Simulation summary

| compound | symmetry | case | functional | me* [m₀] |
|---|---|---|---|---|
| ordered Sn0.5Ge0.5Se | Pmc2_1 | uniaxial strain ε = -1% along [100] | GLLB-SC | 0.28 |
| Ge2SiN4 | Cc | - | PBE+D3(BJ) | 0.30 |
| InAl2P3 | P3m1 | - | DFT-PBE | 0.36 |
| Ca2Mg2OF6 | Pmmn | +2% equibiaxial strain in (001), other strain components zero | DFT-PBEsol | 0.50 |